Simulation summary

* BeMg3S4 (space group Cm, No. 8): SevenNet-l3i5 (machine-learned potential) bulk elastic modulus 63 GPa
* NbNi4V3 (space group I4mm, No. 107): PET-OMat-S (machine-learned potential) bulk elastic modulus 188 GPa
* Ag2ZnZr2 (space group I4/mmm, No. 139): DFT (PBEsol) bulk elastic modulus 113 GPa
* MoRh (space group P4/mmm, No. 123): PET-OMAD-S (machine-learned potential) bulk elastic modulus 264 GPa
* AuPtVW (space group Pmmm, No. 47): DFT (PBEsol) bulk elastic modulus 265 GPa
* Bi3SbIn4O12 (space group Pm): DFT (PBEsol) bulk elastic modulus 140 GPa
* CuIrTa (space group Imm2, No. 44): SevenNet-0 (machine-learned potential) bulk elastic modulus 211 GPa
* Sc2TiZn6 (space group P6/mmm, No. 191): MACE-MPA-0 (machine-learned potential) bulk elastic modulus 82 GPa
* Rb4K4SeS3 (space group Pm): DFT (PBEsol) bulk elastic modulus 19 GPa
* Ti4GeC2Sb (space group P-6m2): PET-OMAD-S (machine-learned potential) bulk elastic modulus 148 GPa
* Ti4Co2Al5Ga (space group I4/mmm): DFT (PBEsol) bulk elastic modulus 138 GPa
* Sc2AsPSe8 (space group P1): rVV10 bulk elastic modulus 32 GPa
* Au3TaSSe3 (space group R3m): DFT (PBEsol) bulk elastic modulus 37 GPa
* C2Nb3 (space group R-3c, No. 167): PET-OMAD-S (machine-learned potential) bulk elastic modulus 243 GPa
* As2CaMgRb2 (space group P-4m2, No. 115): N12 bulk elastic modulus 22 GPa
* BiNbO6Pb2 (space group C2/m, No. 12): DFT (PBEsol) bulk elastic modulus 124 GPa
* Mn3Si4 (space group I4/mmm, No. 139): PET-OMat-S (machine-learned potential) bulk elastic modulus 222 GPa
* GeSiW (space group P4/mmm, No. 123): PET-OMat-S (machine-learned potential) bulk elastic modulus 190 GPa
* AlH6NaRb2 (space group Fm-3m, No. 225): DFT (PBEsol) bulk elastic modulus 28 GPa
* LaTiO (space group P4/nmm): HSE06 hybrid DFT bulk elastic modulus 106 GPa
* LuO4Ta (space group Cmcm, No. 63): SevenNet-0 (machine-learned potential) bulk elastic modulus 69 GPa
* NaMg2InS4 (space group I-42m): PET-OMAD-S (machine-learned potential) bulk elastic modulus 47 GPa
* CaZn2Ga2N4 (space group Cm): DFT (PBEsol) bulk elastic modulus 135 GPa
* NbW6 (space group R-3m, No. 166): GFN1-xTB (tight binding) bulk elastic modulus 299 GPa